Q: What does r2SCAN give for the (210) surface plane of MoCoP (molybdenum cobalt phosphide) (Pnma, orthorhombic)?
A: The WF is 4.6 eV.

Q: What does r2SCAN give for SrFe$_2$Ge$_2$ (strontium iron germanide) (C2/m, monoclinic)?
A: The volume is 19 Å³/atom.

Task: estimate the r2SCAN result for Sr$_2$Ga$_3$ intermetallic (Cmcm, orthorhombic).
Answer: volume 28 Å³/atom

Task: estimate the r2SCAN result for fcc iridium.
Answer: net magnetic moment μ 0.0 Bohr magnetons per atom

Q: What does r2SCAN give for In$_2$Ti$_5$N$_3$ (indium titanium nitride) (R$\bar{3}$m, rhombohedral)?
A: The crystallographic density D$_x$ is 6.37 g/cm^3, the energy above the convex hull of competing phases is 12 meV/atom, the energy of cohesion is 5.61 eV/atom and the D(E$_F$) is 0.59 per eV per atom.

Q: What does r2SCAN+rVV10 give for Zn2(BO3)(OH) (P21)?
A: The volume is 11 Å³/atom.

Task: estimate the r2SCAN result for the (010) surface of Sc2Ni2Pb (Cmmm) (no spin).
Answer: surface energy γ 1.2 J m⁻²

Task: estimate the r2SCAN result for TaVAl intermetallic (Imma, orthorhombic).
Answer: volume 15 Å³/atom

Q: What does r2SCAN give for LaCu2GaGe (P4/nmm)?
A: The net magnetic moment μ is 0.0 Bohr magnetons per atom.

Q: What does r2SCAN give for the (100) surface plane of α-potassium tetrafluoroargentate(II)?
A: The IP is 6.2 eV.

Q: What does DD-r2SCANH with spin-orbit coupling give for Rb$_2$PbO$_2$ (rubidium lead oxide) (P$\bar{1}$, triclinic)?
A: The computed band-gap energy is 3.8 eV.

Q: What does r2SCAN give for Sr$_2$Na$_4$SiP$_4$ (Cc, monoclinic)?
A: The modulus of rigidity (G) is 23 GPa and the E is 57 GPa.

Q: What does spin-polarised G₀W₀@HSE06 (with PBEsol+U's spin-orbit coupling added) give for Ti$_2$VO$_4$ (titanium vanadium oxide) (Fdd2, orthorhombic)?
A: The conduction band edge spin splitting (HSE06+G0W0 with SOC) is 0.55 eV, the fundamental gap from one-shot GW on top of HSE06 including spin–orbit effects is 1.44 eV and the HSE06+G0W0+SOC energy of the lowest empty d level relative to the conduction band minimum is 0.00 eV.

Q: What does r2SCAN give for the (411) surface of Pd8In (I4/mmm)?
A: The surface energy γ is 1.6 J m⁻².

Task: estimate the r2SCAN result for a chalcopyrite cadmium tin arsenide(312) slab (I$\bar{4}$2d, tetragonal).
Answer: surface energy γ 0.7 J m⁻²

Task: estimate the r2SCAN result for Ca4Rh7Bi6 (Im-3m).
Answer: volume 21 Å³/atom